Calculated properties

According to LAK ΔSCF on r2SCAN geometries, an In atom (neighbours O at 2.05, 2.06, 2.19, 2.25 and 2.31 Å; nearest metal In at 3.20 Å; 2.76 Å from the defect) at interstitial H (charge +1; as a hydroxyl; nearest metals In at 2.8 Å, In at 2.8 Å, Ga at 2.8 Å, In at 2.9 Å and Ga at 2.9 Å) in amorphous InGaZnO<sub>4</sub> with a low mass density of 4.75 g cm⁻³ (remark: not checked against measurements; a learned potential made the glass; without the cell's charged background, about 0.2 eV higher per unit of positive charge) has a core-level In 3d binding-energy shift (relative to its element's mean in the defect-free film) of 0.64 eV.